Simulation summary

* L12 Pt3Co, point defect Ta_Pt, on 1 of 24 sublattice sites: hybrid DFT (HSE06) DOS near EF (about ±0.4 eV) 0.470 states/eV per atom, spin polarisation in the vicinity of the Fermi level -5.65 %, largest on-site spin moment 2.516 μB
* TiMn2Se4 (Cm, no. 8): r²SCAN+rVV10 calculated band gap 0.0 eV
* Al5ZnSc6 (Cmmm, no. 65), neutral point defect V_Sc (14-fold site), simulation box of 36 atoms: hybrid DFT (HSE06) DOS near EF (about ±0.4 eV) 0.378 states/eV per atom
* Sn3Ti5O (P6_3/mcm, no. 193): DFT-LDA DOS near EF (about ±0.4 eV) 0.730 states/eV per atom
* Sc4ZrCu5 (P4/mmm): hybrid DFT (HSE06) DOS near EF (about ±0.2 eV) 0.607 states/eV per atom
* TlMg2(10-10) surface (P-62m, no. 189), thickness t = 21.1 Å: DFT (PBEsol) surface formation energy 0.7 J/m^2
* PtHf2S4Se2 (P3m1, no. 156), point defect As_Se (next to 3 Hf), As doping level: 7.14%: rVV10 calculated energy of the lowest unoccupied state relative to the highest occupied state 0.000 eV
* TaNb2Mo3 (Amm2), (110) surface, 7.8 Å film: DFT (r2SCAN) vacuum work function 3.8 eV
* AgCu3V6 (Amm2, no. 38): DFT (r2SCAN) average volume per atom 13 Å^3/atom
* SbAs3Se6 (Pmc2_1, no. 26): PET-OMat-S+D3(BJ) (machine-learned potential) bulk modulus B 27 GPa
* RuWO4 (Cmmm, no. 65): DFT (PBEsol) DOS near EF (about ±0.2 eV) 0.457 states/eV per atom
* α-Bi2Rh(001) surface, thickness t = 9.3 Å: mBEEF vacuum work function 4.5 eV
* SnFeRuZr(110) surface (F-43m, no. 216), thickness t = 11.1 Å: vdW-DF-cx magnetic moment per atom 0.2 μ_B/atom
* GaCr6As (Pm-3, no. 200): DFT (PBEsol) DOS near EF (about ±0.4 eV) 0.754 states/eV per atom
* CoIrW2 (P4/mmm, no. 123), neutral point defect Ir_W, 32-atom supercell, elemental reference states: hybrid DFT (HSE06) (remark: doubtful: it includes the strain energy of another functional's geometry) ΔEf 0.0 eV
* GaIn3N4 (R-3m, no. 166): HSE12s calculated maximum gap around the Fermi energy 1.479 eV, calculated energy of the lowest unoccupied state relative to the highest occupied state 1.479 eV
* Hg3Se2Te(010) surface (Cc, no. 9), thickness t = 6.7 Å: mBEEF (remark: doubtful: it includes the strain energy of another functional's geometry) surface formation energy 0.1 J/m^2
* Sb4Te3 (R-3m, no. 166), point defect Fe_Sb (site 2 of 4), on 1 of 32 sublattice sites: rVV10 substitutional energy 1.1 eV
* Sc8C3Se4O (R-3m), neutral Sc vacancy (next to 3 C), 32-atom cell: optB88-vdW DOS near EF (about ±0.4 eV) 0.212 states/eV per atom
* Ga3ZnLa(001) surface (P2_1/m, no. 11), thickness t = 22.8 Å: HISS DOS near EF (about ±0.2 eV) 0.254 states/eV per atom
* half-Heusler LuPtSb (F-43m), (110) surface, 6.8 Å film: MACE-MPA-0 (machine-learned potential) surface formation energy 1.1 J/m^2
* GaZn2Hf2(110) surface (Cmmm, no. 65), thickness t = 12.0 Å: hybrid DFT (HSE06) (remark: doubtful: it includes the strain energy of another functional's geometry) surface formation energy 2.1 J/m^2
* SnFe2Ba3O9 (P4/mmm, no. 123), neutral point defect V_Ba (site 1 of 2), simulation box of 30 atoms: DFT (r2SCAN) (remark: doubtful) spin polarisation in the vicinity of the Fermi level -11.06 %, M_tot per cell 14.45 μB
* CoNi3 (R-3m): MACE-MPA-0 (machine-learned potential) (remark: without LO-TO splitting) ω_max(Γ) 272 cm^-1
* TaHf2Ca3N6 (C2/m, no. 12), point defect Sn_Hf, on 1 of 6 sublattice sites: OFR2 (remark: doubtful: it includes the strain energy of another functional's geometry) substitutional energy 5.5 eV
* α-elemental boron(10-11) surface, thickness t = 8.0 Å: hybrid DFT (HSE06) vacuum work function 4.8 eV [experiment: B (phase not stated): work function 4.6 eV (approximate, photoelectric threshold)]
* NaTl2CrCl6 (P-3m1), (11-20) surface, 10.3 Å film: hybrid DFT (HSE06) CBM depth below vacuum 3.9 eV
* KCsSb3 (Fmmm, no. 69), neutral point defect V_K, simulation box of 30 atoms: hybrid DFT (HSE06) (remark: doubtful) M_tot per cell 0.000 μB, largest on-site spin moment 0.000 μB
* Mo4W3Nb2(11-20) surface (P-3m1, no. 164), thickness t = 8.9 Å: hybrid DFT (HSE06) vacuum work function 4.6 eV
* Pd3In (Pm-3m): DFT (PBEsol) bulk modulus B 173 GPa
* Zn2SrP2 (I4/mmm, no. 139): DFT (PBEsol) softest optical mode frequency at q = 0 (negative if unstable) 71.79 cm^-1
* GaNi4Pt4 (I4/mmm, no. 139): PET-OMat-S (machine-learned potential) softest optical mode frequency at q = 0 (negative if unstable) 93.23 cm^-1